Co2NiGa3 (space group P4/mmm) by PET-OMat-S (machine-learned potential) -> Voigt–Reuss–Hill shear modulus 54.34 GPa, modulus of elasticity (Hill average) 146.8 GPa, elastic tensor component C11 222.2 GPa, elastic tensor component C12 117.0 GPa, elastic tensor component C13 153.6 GPa, elastic tensor component C33 179.2 GPa
cubic Fe3SnC (space group No. 221), In substituting for Sn, site fraction 1/8 by SCAN+rVV10 (remark: doubtful: the cells may be in different spin or electronic states, so their differences needn't come from the stated change) -> electronic DOS in a window of about ±0.4 eV centered on the Fermi energy 0.577 states/eV per atom
monoclinic ordered In0.5Al0.5I2 (space group No. 11), neutral In vacancy defect, 24-atom simulation cell by r²SCAN+rVV10 -> average nearest-neighbor outward relaxation at the defect site 0.211 Å, displacement d_max of the most displaced host atom 1.423 Å
rhombohedral TiSTe (space group No. 166) by MS-PBEl -> electronic DOS in a window of about ±0.2 eV centered on the Fermi energy 0.360 states/eV per atom
orthorhombic Rh5Sn (space group No. 65) by GGA-PBEsol -> Debye characteristic temperature from elastic data 408.7 K
cubic Ba2CaRuO6 (space group No. 225) by MACE-MPA-0 (machine-learned potential) (remark: not the ground state) -> Voigt–Reuss–Hill shear modulus 53.40 GPa, modulus of elasticity (Hill average) 137.6 GPa, elastic tensor component C11 201.6 GPa, elastic tensor component C12 61.99 GPa, elastic tensor component C44 44.60 GPa, Poisson's ratio from the Hill-averaged bulk and shear moduli 0.289
orthorhombic Rh2Ag2Cu10TaAl (space group No. 42) by PET-OMAD-S (machine-learned potential) -> Voigt–Reuss–Hill shear modulus 40.25 GPa, modulus of elasticity (Hill average) 111.5 GPa, highest Γ-point phonon frequency of the simulation cell 275.3 cm^-1, Poisson's ratio from the Hill-averaged bulk and shear moduli 0.386, speed of sound (longitudinal, polycrystalline) 4.604 km/s, isotropic aggregate VS 1.987 km/s
rhombohedral Ga3AlN3P (space group No. 160), C substituting for N, site fraction 1/12 by GGA-PBEsol (remark: doubtful) -> total spin magnetic moment of the cell 0.000 Bohr magnetons, largest local magnetic moment (spin contribution) 0.000 Bohr magnetons
YRuSi (space group Pnma), (010) surface, 8.6 Å film by BEEF-vdW -> work function Φ 3.88 eV
ZrNi3Ge2 (space group P63/mmc), Hf substituting for Zr, 1 in 6 by GGA-PBEsol -> electronic DOS in a window of about ±0.4 eV centered on the Fermi energy 0.640 states/eV per atom
Pd4Cu (space group I4/mmm), (110) surface, 7.7 Å film by MEAM (force field) -> E_surf 1.69 J/m^2
K2NaAg3C6N6 (space group P-31m), neutral N vacancy, 36-atom cell by GGA-PBEsol -> computed maximum gap around the Fermi energy 0.565 eV, computed energy separation between the highest filled and lowest empty states 0.565 eV